crystal  symmetry  system  theory  remark  electron effective mass [electron masses]
zirconium tin sulfide (ZrSn<sub>3</sub>S<sub>8</sub>)  R-3m  -  PBE  -  0.48
strontium titanium tin oxide (Sr<sub>2</sub>TiSnO<sub>6</sub>)  Fm-3m  -  PBEsol  doubtful  2.95
orthorhombic SiS2  Ibam  at 8 GPa  LDA  -  0.50
O3-LiCoO2  -  -1.5% biaxial strain in the (11-20) plane, other dimensions held  PBEsol  -  1.55
WSSe  -  sheet, +4% uniaxial strain along a shortest lattice vector, other dimensions held  GFN1-xTB (tight binding)  -  0.40
ScAlO3  R3m  -  PBEsol  -  2.27
gallium scandium aluminum nitride (Ga<sub>4</sub>ScAlN<sub>6</sub>)  Cm  uniaxially strained by -1.2% along [001]  PBE  -  0.21
Al3 As1 P2  P3m1  biaxial ε<sub>∥</sub> = +0.8%, (0001) plane  PBE  -  0.34